Calculated properties

Ia-3 Mg3P2(100) on top of I4/mmm BaO2(001)
functional: r2SCAN+rVV10
work of separation: 0.530 J/m²
shortest distance across: 1.90 Å
interface dipole: 0.539 eV

Pmc21 AlGaN2(100) [wurtzite (11-20)] on top of Pnma SrH2(100)
functional: r2SCAN+rVV10
work of separation: 2.19 J/m²
shortest distance across: 1.71 Å
interface dipole: 1.61 eV

P3121 Te(10-10) on top of Cmcm BaZnOS(110)
functional: r2SCAN+rVV10
work of separation: 0.570 J/m²
shortest distance across: 2.20 Å
interface dipole: 0.0470 eV

Pm-3m MgPd(110) on top of Fm-3m ZrO2(111)
functional: r2SCAN+rVV10
remark: this method failed a lab check: work of separation
work of separation: 1.10 J/m²

Ru(0001) in contact with SrHfO3(001)
functional: r2SCAN+rVV10
remark: this method failed a lab check: a work of adhesion's change between two substrates
work of separation: 1.66 J/m²
work of adhesion (at most twice the metal's surface energy): 1.66 J/m²
contact angle: 119 degrees

Fm-3m Cu(111) on top of P63/mmc Nb2GaC(0001)
functional: r2SCAN+rVV10
work of separation: 4.28 J/m²
shortest distance across: 2.48 Å
contact potential: 0.0138 eV

P63/mmc Ti3Al(10-10) on R3m GeTe(11-20)
functional: r2SCAN+rVV10
remark: this method failed a lab check: work of separation
work of separation: 2.57 J/m²

P63mc PbI2(0001) [4H polytype] on top of R-3m CaGa2As2(10-14)
functional: r2SCAN+rVV10
work of separation: 0.277 J/m²
shortest distance across: 3.26 Å
interface dipole: -0.0127 eV

Pm-3m RuAl(100) on top of P63/mmc InGaO3(0001), coincidence cell 4
functional: r2SCAN+rVV10
remark: this method failed a lab check: work of separation
work of separation: 2.32 J/m²

Fm-3m TiC(100) on top of P4/nmm BaHfN2(001)
functional: r2SCAN+rVV10
remark: this method failed a lab check: work of separation
work of separation: 1.09 J/m²

P63/mmc Ti(0001) on top of P63/mmc Ho(0001)
functional: r2SCAN+rVV10
work of separation: 3.16 J/m²
shortest distance across: 2.90 Å
contact potential: 1.22 eV

P4/mbm Mo3B2(100) on top of Pnma Ni2Si(001)
functional: r2SCAN+rVV10
work of separation: 5.01 J/m²
shortest distance across: 1.91 Å
contact potential: -0.724 eV

I-4 BPO4(100) on I4/mmm Ca4P2O(001)
functional: r2SCAN+rVV10
work of separation: 0.359 J/m²
shortest distance across: 2.46 Å
interface dipole: -0.260 eV

P21/c BaO2H2(10-1) on top of Pnma Ca2Ge(001)
functional: r2SCAN+rVV10
work of separation: 1.14 J/m²
shortest distance across: 2.23 Å
interface dipole: -1.30 eV

Fddd TiGe2(111) on P6/mmm LaGa2(10-11)
functional: r2SCAN+rVV10
work of separation: 1.87 J/m²
shortest distance across: 2.48 Å
contact potential: 0.770 eV

Ni(001) in contact with Ta2O5(111)
functional: r2SCAN+rVV10
remark: this method failed a lab check: a work of adhesion's change between two substrates
work of separation: 1.62 J/m²
work of adhesion (at most twice the metal's surface energy): 1.62 J/m²
contact angle: 116 degrees